Simulation summary

- CaPbBr4 (space group P21/c): r2SCAN meta-GGA hole mass in the heaviest direction 1.11 mₑ, holes' distance to the next band at their edge 0.54 eV, electrons' least distance to the next band, among the states near their edge 0.50 eV, holes' least distance to the next band, among the states near their edge 0.39 eV, mean mass of the heavier carrier in r2SCAN 0.90 mₑ, ratio of the heavier carrier's mean mass to the lighter one's in r2SCAN 1.88
- TlAsSe2 (space group Cm), gap: HSE06, wavelength: 589, thickness: 500: r²SCAN with independent particles and HSE06's gap electronic permittivity by independent particles 17.07
- SrHg2Cd (space group Fm-3m): DFT (PBEsol) magnetic moment 0.00 μB/atom
- Ba2Be3N3Cl (space group P321): r²SCAN+rVV10 density 3.65 g/cm³, energy above competing phases 275 meV/atom, cohesive energy 4.76 eV/atom
- Y2Rh3Zn14 (space group R-3m): r2SCAN meta-GGA density 7.87 g/cm³, energy above competing phases 10 meV/atom, cohesive energy 2.80 eV/atom, states at Fermi level 0.45 per eV per atom
- KLaSe2 (space group P63/mmc), temperature: 300: Boltzmann equation in PET-MAD, on a structure that the potential relaxed and DFT didn't mean lattice thermal conductivity at 300 K by the Boltzmann equation in a learned potential 3.65 W/(m K), lattice thermal conductivity in its best direction at 300 K by the Boltzmann equation in a learned potential 4.76 W/(m K), lattice thermal conductivity in its worst direction at 300 K by the Boltzmann equation in a learned potential 1.45 W/(m K), ratio of the best direction's lattice thermal conductivity to the worst's at 300 K by the Boltzmann equation in a learned potential 3.28, mean lattice thermal conductivity with one isotope of each element at 300 K by the Boltzmann equation in a learned potential 3.72 W/(m K), mean width of the phonons, as a share of their frequency, at 300 K by the Boltzmann equation in a learned potential 1.3 %
- LaYBr6 (space group R3): r²SCAN+rVV10 density 4.00 g/cm³, energy above competing phases 62 meV/atom, cohesive energy 4.34 eV/atom
- BPH4 (space group Amm2): r²SCAN+rVV10 magnetic moment 0.00 μB/atom